Simulation summary

With r²SCAN+rVV10, we obtain for zirconium substituting for cadmium in cadmium(II) telluride a closest zirconium–tellurium distance, charge state +1 of 2.84 Å, a Zr displacement from the ideal lattice site, charge state +1 of 0.08 Å, a closest zirconium–tellurium distance, charge state 0 of 2.86 Å and a Zr displacement from the ideal lattice site, charge state 0 of 0.05 Å.